Calculated properties

Q: What does PBE0 give for CdI2-type CoBr2?
A: The effective isotropic shear modulus μ is 6.01 GPa, the aggregate Young's modulus is 15.0 GPa, the orientation-averaged Poisson's ratio is 0.249, the elastic modulus C11 is 58.7 GPa, the elastic modulus C12 is 18.6 GPa and the elastic modulus C13 is 0.7 GPa.

Q: What does optB88-vdW give for marcasite-type FeSe2 (Pnnm)?
A: The effective isotropic shear modulus μ is 90.4 GPa, the aggregate Young's modulus is 216 GPa, the orientation-averaged Poisson's ratio is 0.195, the elastic modulus C11 is 216 GPa, the elastic modulus C12 is 44.7 GPa and the elastic modulus C13 is 82.4 GPa.

Q: What does r²SCAN give for Ca2CuO3 (calcium copper oxide) (Immm)?
A: The effective isotropic shear modulus μ is 71.0 GPa, the aggregate Young's modulus is 179 GPa, the orientation-averaged Poisson's ratio is 0.262, the elastic modulus C11 is 192 GPa, the elastic modulus C12 is 38.8 GPa and the elastic modulus C13 is 49.6 GPa.

Task: estimate the vdW-DF-cx result for B2 TiNi (Pm-3m).
Answer: effective isotropic shear modulus μ 28.1 GPa, aggregate Young's modulus 80.0 GPa, orientation-averaged Poisson's ratio 0.424, elastic modulus C11 190 GPa, elastic modulus C12 167 GPa and elastic modulus C13 167 GPa
When TiNi (Pm-3m) is measured, the Young's modulus is 83 GPa (austenite, approximate), the Poisson's ratio is 0.33 (austenite), the C11 is 180 GPa (B2) and the C12 is 150 GPa (B2). When TiNi (phase not stated) is measured, the shear modulus is 27 GPa (parent (austenite) phase).